Computed values

Compound & System & Theory & Remark & Result \\
\hline
cluster of 2 Cu atoms on Si(100)-(2×1) whose dimers each bear one OH group and one H atom, with the OH groups confined to one side of the row & lowest form found, unreacted with the surface & r²SCAN+rVV10 & this method missed its lab check; an atom lies within the surface; includes the cost of raising sunken adatoms to the surface & E$_{b}$ = [n E$_{adatom}$/slab − E$_{cluster}$/slab − (n − 1) E$_{slab}$]/n 0.25 eV; energy required to detach a single atom from the cluster onto the bare surface as an isolated adatom 0.49 eV \\
Sb 6-mer on monolayer hexagonal BN & lowest form found, unreacted with the surface & r²SCAN+rVV10 & this method missed its lab check & E$_{b}$ = [n E$_{adatom}$/slab − E$_{cluster}$/slab − (n − 1) E$_{slab}$]/n 2.16 eV; energy required to detach a single atom from the cluster onto the bare surface as an isolated adatom 2.65 eV; binding energy per atom relative to free atoms (positive = bound) 2.33 eV; energy cost of dividing into two surface-bound clusters with 4 and 2 atoms 1.28 eV; energy cost of dividing into two surface-bound clusters with 3 and 3 atoms 2.63 eV \\
adsorbed Mo cluster of size n = 4 on W(110) & lowest form found, unreacted with the surface & DFT-PBEsol & the same calculation in r2SCAN+rVV10 missed its lab check & E$_{b}$ = [n E$_{adatom}$/slab − E$_{cluster}$/slab − (n − 1) E$_{slab}$]/n 0.37 eV; energy required to detach a single atom from the cluster onto the bare surface as an isolated adatom 0.79 eV; ΔE per atom relative to bulk metal 0.54 eV; binding energy per atom relative to free atoms (positive = bound) 6.58 eV; energy cost of dividing into two surface-bound clusters with 2 and 2 atoms 0.89 eV \\
W_6 on clean AlN(10-10) & lowest form found, unreacted with the surface & rev-vdW-DF2 & the same calculation in r2SCAN+rVV10 missed its lab check; a larger cell may hold a lower, longer shape; the flat form isn't level & E$_{b}$ = [n E$_{adatom}$/slab − E$_{cluster}$/slab − (n − 1) E$_{slab}$]/n 2.61 eV; energy required to detach a single atom from the cluster onto the bare surface as an isolated adatom 3.40 eV; ΔE per atom relative to bulk metal 2.38 eV; binding energy per atom relative to free atoms (positive = bound) 6.36 eV; energy cost of dividing into two surface-bound clusters with 4 and 2 atoms 3.73 eV; energy cost of dividing into two surface-bound clusters with 3 and 3 atoms 3.50 eV \\
silver cluster containing 4 atoms on alpha-cristobalite SiO$_{2}$(101), single silanol density 4.9 per nm² & lowest form found, unreacted with the surface & HSE06+D3(BJ)//r²SCAN+rVV10 & the same calculation in r2SCAN+rVV10 missed its lab check & E$_{b}$ = [n E$_{adatom}$/slab − E$_{cluster}$/slab − (n − 1) E$_{slab}$]/n 1.11 eV; binding energy per atom relative to free atoms (positive = bound) 1.41 eV; energy cost of dividing into two surface-bound clusters with 2 and 2 atoms 0.74 eV \\
a 6-atom Mo cluster on Cu(111) & lowest form found, unreacted with the surface & DFT-PBEsol & the same calculation in r2SCAN+rVV10 missed its lab check; a larger cell may hold a lower, longer shape; rests on an intact structure that is metastable against reacting with the surface & E$_{b}$ = [n E$_{adatom}$/slab − E$_{cluster}$/slab − (n − 1) E$_{slab}$]/n 2.40 eV; energy required to detach a single atom from the cluster onto the bare surface as an isolated adatom 3.39 eV; ΔE per atom relative to bulk metal 1.85 eV; binding energy per atom relative to free atoms (positive = bound) 5.27 eV; energy cost of dividing into two surface-bound clusters with 4 and 2 atoms 2.14 eV; energy cost of dividing into two surface-bound clusters with 3 and 3 atoms 2.02 eV \\
a 3-atom Au cluster on hydroxylated α-Al2O3(0001), with 15.3 bridging OH per nm² & lowest form found, unreacted with the surface & DFT-PBEsol & the same calculation in r2SCAN+rVV10 missed its lab check & E$_{b}$ = [n E$_{adatom}$/slab − E$_{cluster}$/slab − (n − 1) E$_{slab}$]/n 1.11 eV; energy required to detach a single atom from the cluster onto the bare surface as an isolated adatom 0.90 eV; ΔE per atom relative to bulk metal 1.77 eV; binding energy per atom relative to free atoms (positive = bound) 1.96 eV \\
a 6-atom Ni cluster on bare cubic TaN(100), distorted & lowest form found, unreacted with the surface & DFT-PBEsol & the same calculation in r2SCAN+rVV10 missed its lab check; rests on an intact structure that is metastable against reacting with the surface; a soft, vacancy-free slab, unlike the real crystal; the flat form isn't level & E$_{b}$ = [n E$_{adatom}$/slab − E$_{cluster}$/slab − (n − 1) E$_{slab}$]/n 0.66 eV; energy required to detach a single atom from the cluster onto the bare surface as an isolated adatom 0.87 eV; ΔE per atom relative to bulk metal 0.83 eV; binding energy per atom relative to free atoms (positive = bound) 4.63 eV; energy cost of dividing into two surface-bound clusters with 4 and 2 atoms 0.93 eV; energy cost of dividing into two surface-bound clusters with 3 and 3 atoms 1.00 eV \\
adsorbed Bi cluster of size n = 3 on Ta(110) & lowest form found, unreacted with the surface & RPBE & the same calculation in r2SCAN+rVV10 missed its lab check & E$_{b}$ = [n E$_{adatom}$/slab − E$_{cluster}$/slab − (n − 1) E$_{slab}$]/n 0.03 eV; energy required to detach a single atom from the cluster onto the bare surface as an isolated adatom 0.05 eV; binding energy per atom relative to free atoms (positive = bound) 3.64 eV \\
a 5-atom Bi cluster on Ru(0001) & lowest form found, unreacted with the surface & RPBE & the same calculation in r2SCAN+rVV10 missed its lab check & E$_{b}$ = [n E$_{adatom}$/slab − E$_{cluster}$/slab − (n − 1) E$_{slab}$]/n -0.01 eV; binding energy per atom relative to free atoms (positive = bound) 3.59 eV; energy cost of dividing into two surface-bound clusters with 3 and 2 atoms -0.26 eV \\
a 4-atom Cu cluster on graphene & lowest form found, unreacted with the surface & r²SCAN+rVV10 & this method missed its lab check & E$_{b}$ = [n E$_{adatom}$/slab − E$_{cluster}$/slab − (n − 1) E$_{slab}$]/n 1.40 eV; energy required to detach a single atom from the cluster onto the bare surface as an isolated adatom 1.88 eV; ΔE per atom relative to bulk metal 2.12 eV; binding energy per atom relative to free atoms (positive = bound) 2.02 eV; energy cost of dividing into two surface-bound clusters with 2 and 2 atoms 1.45 eV \\
a 2-atom W cluster on TiN(111), with a full layer of F in the places of the next N & lowest form found, unreacted with the surface & DFT-PBEsol & the same calculation in r2SCAN+rVV10 missed its lab check; rests on an intact structure that is metastable against reacting with the surface; an idealized termination & E$_{b}$ = [n E$_{adatom}$/slab − E$_{cluster}$/slab − (n − 1) E$_{slab}$]/n 2.74 eV; energy required to detach a single atom from the cluster onto the bare surface as an isolated adatom 5.47 eV; ΔE per atom relative to bulk metal 6.33 eV; binding energy per atom relative to free atoms (positive = bound) 2.81 eV \\
a 4-atom W cluster on monolayer WS2 & lowest form found, unreacted with the surface & rev-vdW-DF2 & the same calculation in r2SCAN+rVV10 missed its lab check; rests on an intact structure that is metastable against reacting with the surface & E$_{b}$ = [n E$_{adatom}$/slab − E$_{cluster}$/slab − (n − 1) E$_{slab}$]/n 3.47 eV; energy required to detach a single atom from the cluster onto the bare surface as an isolated adatom 5.53 eV; ΔE per atom relative to bulk metal 3.63 eV; binding energy per atom relative to free atoms (positive = bound) 5.10 eV \\
a 6-atom Zn cluster on bare monoclinic HfO2(-111) & lowest form found, unreacted with the surface & DFT-PBEsol & the same calculation in r2SCAN+rVV10 missed its lab check & E$_{b}$ = [n E$_{adatom}$/slab − E$_{cluster}$/slab − (n − 1) E$_{slab}$]/n 0.38 eV; energy required to detach a single atom from the cluster onto the bare surface as an isolated adatom 0.60 eV; ΔE per atom relative to bulk metal 0.83 eV; binding energy per atom relative to free atoms (positive = bound) 0.75 eV; energy cost of dividing into two surface-bound clusters with 4 and 2 atoms 0.90 eV; energy cost of dividing into two surface-bound clusters with 3 and 3 atoms 0.69 eV \\
2-atom Ir cluster on β-Si3N4(0001) with 6.0 Si-H and 6.0 NH per nm² & lowest form found, including any reaction with the surface & DFT-PBEsol & the same calculation in r2SCAN+rVV10 missed its lab check; it reacts with the surface, and a lower structure may well be missing & E$_{b}$ = [n E$_{adatom}$/slab − E$_{cluster}$/slab − (n − 1) E$_{slab}$]/n 1.26 eV; ΔE per atom relative to bulk metal 2.45 eV; binding energy per atom relative to free atoms (positive = bound) 5.93 eV \\
Ta_3 on single-layer WSe$_{2}$ & lowest form found, unreacted with the surface & DFT-PBEsol & the same calculation in r2SCAN+rVV10 missed its lab check; rests on an intact structure that is metastable against reacting with the surface & E$_{b}$ = [n E$_{adatom}$/slab − E$_{cluster}$/slab − (n − 1) E$_{slab}$]/n 2.68 eV; energy required to detach a single atom from the cluster onto the bare surface as an isolated adatom 4.93 eV \\
In ad-cluster of 2 atoms on a freestanding MoS$_{2}$ sheet one layer thick, lacking one in 16 of its top S atoms & lowest form found, unreacted with the surface & r²SCAN+rVV10 & this method missed its lab check; each separated part has a vacancy of its own; the flat form isn't level & E$_{b}$ = [n E$_{adatom}$/slab − E$_{cluster}$/slab − (n − 1) E$_{slab}$]/n -0.16 eV; energy required to detach a single atom from the cluster onto the bare surface as an isolated adatom -0.33 eV \\
Ti_5/W$_{2}$N(001), tetragonal β-Mo$_{2}$N prototype, unterminated & lowest form found, unreacted with the surface & RPBE & the same calculation in r2SCAN+rVV10 missed its lab check; a larger cell may hold a lower, longer shape; rests on an intact structure that is metastable against reacting with the surface; the surface is metastable, as it has a lower form & E$_{b}$ = [n E$_{adatom}$/slab − E$_{cluster}$/slab − (n − 1) E$_{slab}$]/n 0.44 eV; energy required to detach a single atom from the cluster onto the bare surface as an isolated adatom 0.31 eV; ΔE per atom relative to bulk metal 0.00 eV; binding energy per atom relative to free atoms (positive = bound) 4.81 eV; energy cost of dividing into two surface-bound clusters with 3 and 2 atoms 1.41 eV \\
Ni_2 on clean InP(110) & lowest form found, including any reaction with the surface & DFT-PBEsol & the same calculation in r2SCAN+rVV10 missed its lab check; an atom lies within the surface; it reacts with the surface, and a lower structure may well be missing & E$_{b}$ = [n E$_{adatom}$/slab − E$_{cluster}$/slab − (n − 1) E$_{slab}$]/n 0.57 eV; ΔE per atom relative to bulk metal 0.29 eV; binding energy per atom relative to free atoms (positive = bound) 5.16 eV \\
a 3-atom W cluster on Mo(110) & lowest form found, unreacted with the surface & DFT-PBEsol & the same calculation in r2SCAN+rVV10 missed its lab check & E$_{b}$ = [n E$_{adatom}$/slab − E$_{cluster}$/slab − (n − 1) E$_{slab}$]/n 0.41 eV; energy required to detach a single atom from the cluster onto the bare surface as an isolated adatom 0.66 eV; ΔE per atom relative to bulk metal 1.39 eV; binding energy per atom relative to free atoms (positive = bound) 7.75 eV \\
cluster of 5 Ta atoms on the clean β-Mo$_{2}$N(001) surface & lowest form found, unreacted with the surface & DFT-PBEsol & the same calculation in r2SCAN+rVV10 missed its lab check; rests on an intact structure that is metastable against reacting with the surface & E$_{b}$ = [n E$_{adatom}$/slab − E$_{cluster}$/slab − (n − 1) E$_{slab}$]/n 0.73 eV; energy required to detach a single atom from the cluster onto the bare surface as an isolated adatom 0.89 eV; ΔE per atom relative to bulk metal 1.14 eV; binding energy per atom relative to free atoms (positive = bound) 7.80 eV; energy cost of dividing into two surface-bound clusters with 3 and 2 atoms 2.00 eV \\